Computed values

Formula & Symmetry & Case & Functional & γ_surf [J m-2] \\
\hline
Cs2AgNbS4 (011) & No. 70 & - & r²SCAN+rVV10 & 0.21 \\
spinel ZnSc2O4 (311) & - & - & DFT (r2SCAN) & 1.46 \\
SrCaYRuO6 (11-3) & No. 7 & - & DFT (r2SCAN) & 1.31 \\
Cr2Th3N6 & I4/mmm & (105) surface & DFT (r2SCAN) & 1.48 \\
Ba3SrSb2O9 (001) & No. 2 & - & DFT (r2SCAN) & 0.95 \\
akimotoite (MgSiO3) & - & (0001)-oriented surface & DFT (r2SCAN) & 1.22 \\
L10 CoNi & P4/mmm & (101) surface & DFT (r2SCAN) & 2.28 \\
Ti3Ru (011) & No. 71 & - & DFT (r2SCAN) & 2.29 \\